Cu in Fm-3m by mBEEF -> mean density of states in a window of roughly ±0.4 eV centred on EF 0.285 states/eV per atom
TaV5Si2 in P-4m2 by r²SCAN -> mean density of states in a window of roughly ±0.4 eV centred on EF 1.130 states/eV per atom, Voigt–Reuss–Hill shear modulus 65.11 GPa, Young's modulus (Voigt–Reuss–Hill average) 176.5 GPa, ΔE_mix vs. Pm-3n V3Si and Pm-3n Ta3Si 32.83 meV/atom, Poisson's ratio νH in the Hill approximation 0.355, longitudinal sound speed in the polycrystalline material 6.182 km/s
GaB4P5 in R3m, neutral B vacancy (site 3 of 4), 40-atom cell by HSE06 -> mean density of states in a window of roughly ±0.4 eV centred on EF 0.132 states/eV per atom
monoclinic MgAu3Cu in C2/c, point defect Pb_Mg, 1/6 substitution by r²SCAN -> mean density of states in a window of roughly ±0.4 eV centred on EF 0.271 states/eV per atom
Mg9InSn2 in P4/mmm, neutral Sn interstitial, 24-atom cell by r2SCAN+SOC (remark: doubtful) -> mean density of states in a window of roughly ±0.4 eV centred on EF 0.347 states/eV per atom
hexagonal BaHf3N4 in P6_3/mmc, point defect P_N (3-fold site), 1/24 substitution by r²SCAN -> mean density of states in a window of roughly ±0.4 eV centred on EF 0.261 states/eV per atom
monoclinic La6As2SeS3 in C2/m by MS-PBEl -> mean density of states in a window of roughly ±0.4 eV centred on EF 0.449 states/eV per atom
L12 Fe3Ge, point defect Rh_Fe, 1/24 substitution by r2SCAN+rVV10 -> mean density of states in a window of roughly ±0.4 eV centred on EF 0.508 states/eV per atom, spin polarization near the Fermi level -11.44 %, net μ_spin per cell 60.47 Bohr magnetons, largest on-site spin moment 2.794 Bohr magnetons
triclinic MgHfZn11 in P-1 by OFR2 -> mean density of states in a window of roughly ±0.4 eV centred on EF 0.227 states/eV per atom
triclinic ScHf5N5 in P-1, point defect V_Hf^× (site 3 of 3), 33 atoms per supercell by HSE06 -> mean density of states in a window of roughly ±0.4 eV centred on EF 0.248 states/eV per atom
monoclinic MoW3Te8 in Pm by r2SCAN+D3(BJ) -> mean density of states in a window of roughly ±0.4 eV centred on EF 0.238 states/eV per atom, ΔE_mix vs. P21/m MoTe2 and P21/m WTe2 -0.083 meV/atom
monoclinic Sr2LuWO6 in C2/m, point defect V_Sr^×, 30 atoms per supercell by HSE06 -> mean density of states in a window of roughly ±0.4 eV centred on EF 0.219 states/eV per atom
hexagonal YPdSn in P-62m, point defect Zr_Y, dopant: Zr, 16.7% by LDA -> mean density of states in a window of roughly ±0.4 eV centred on EF 0.399 states/eV per atom
hexagonal PdAg3 in P6_3/mmc, point defect Pt_Ag, 1/18 substitution by AM05 -> mean density of states in a window of roughly ±0.4 eV centred on EF 0.334 states/eV per atom
rhombohedral Sc4Pt2PdAg in R-3m by PBEsol -> mean density of states in a window of roughly ±0.4 eV centred on EF 0.712 states/eV per atom
monoclinic Hf2Ti2S5Se3 in Pm, point defect Cu_i^×, 24 atoms per supercell by rVV10 -> mean density of states in a window of roughly ±0.4 eV centred on EF 0.412 states/eV per atom